Simulation summary

Crystal, Symmetry, Functional, Atomic volume [Å3/atom]
Mg4WSiO8, P3m1, DFT (PBEsol), 11.1
Cd2 Mg2 Se1 Te3, No. 8, PET-OMAD-S+D3(BJ) (machine-learned potential), 30.8
niobium carbide Nb5C6, No. 193, PET-OMat-S (machine-learned potential), 12.2
zirconium ruthenium boride ZrRu3B2, No. 191, SevenNet-l3i5 (machine-learned potential), 12.8